First-principles data

We ran harmonic transition-state theory on RPBE//rev-vdW-DF2 on the reaction Co(CH2CHCH2)(CO)3* → Co(CO)3* + CH2CHCH2* on Si-terminated CoSi2(111) whose surface already holds 5.4 CH3 per nm² (surface cell area 1.49 nm²) (remark: the barrier may be far too high, as the path may not begin at the reactant's lowest pose; the surface itself rearranges; a lower path may have been missed; may be too fast, as any rise to the separated fragments isn't counted) and found that its log10 of the reaction probability per collision from the gas (300 °C, if the layer doesn't block it) is -19.2. When the aqueous reaction H3PO4 + Si(OH)3(OSi(OH)(OSi(OH)3)2) → Si(OH)(OSi(OH)3)2(OP(O)(OH)2) + Si(OH)4 (1 mol dm⁻³ in pure water, undissociated forms, no explicit solvent) is calculated with ωB97M-V/SMD//B3LYP-D4 (remark: checked against only a few measurements), the Gibbs energy of reaction at 25 °C is 2.8 kJ/mol and the electronic energy of reaction is 3.3 kJ/mol. We ran HSE06 on r2SCAN geometries on an O atom (bonded to 2 In and 1 Zn; 3.16 Å from the defect) at interstitial H (charge -1; as H on metal; nearest metals In at 1.7 Å, Zn at 2.2 Å, Ga at 3.0 Å, In at 3.1 Å and In at 3.5 Å) in amorphous In-Ga-Zn-O (In:Ga:Zn = 10:1:1) (remark: such values missed their lab check; a learned potential made the glass; usually not the lowest form at this charge; includes a lasting rearrangement of the glass) and found that its quadrupole coupling C_Q of ¹⁷O is 4.95 MHz. When N_i in the amorphous HfO2 plus amorphous SiO2 stack between TiN(001) electrodes, with an excess O areal density of 1.7 nm⁻² (in the electrode's outer plane at interface 2 (with the amorphous SiO2), 8.6×10¹³ per cm²) is calculated with HSE (remark: one site in one model; only its sign was checked against measurements), the shift of the electron barrier (positive if the effective work function rises) is 0.07 eV. We ran r2SCAN+rVV10 on rescaled r2SCAN geometries on one I atom captured by the Al monovacancy in NiAl (space group Pm-3m, No. 221) (remark: not checked against measurements; the lowest interstitial has a host atom off its site, which may take a high barrier to reach; the small cell strains the interstitial, raising its energy; the lone vacancy reconstructs, with one Ni atom moved from its own site to a site of Al) and found that its log10 of the vacancies per host atom needed to trap half of the I (100 °C) is -93.9, its log10 of the vacancies per host atom needed to trap half of the I (400 °C) is -51.0 and its log10 of the vacancies per host atom needed to trap half of the I (800 °C) is -31.0. When Al on La's site in hexagonal La2O3 (space group P-3m1) (charge -1, Cs but nearly C3v symmetry, local vibrational mode: the highest of 4) is calculated with r²SCAN (remark: its lab check passed, but had no case like this), the harmonic wavenumber is 687 cm-1. We ran optB88-vdW on rev-vdW-DF2 geometries on an ordered monolayer of the thiol C8H18S (R-SH → RS* + ½ H2, R = octyl) on clean Nb(110) single-crystal surface (areal density 5.21 nm⁻², 2-molecule supercell) (remark: this kind of calculation missed its lab check; such changes were mostly too negative; noisy by about 0.05 eV) and found that its change in work function on coating is -2.29 eV. When isolated Pb atom on defective free-standing ML 1T-ZrS2 (one V_S, upper S sublayer) is calculated with RPBE on r2SCAN+rVV10 geometries (remark: not checked against measurements), the barrier to pass through the sheet from where it lands (from above) is 3.57 eV and the barrier to pass through the sheet from where it lands (from below) is 2.90 eV.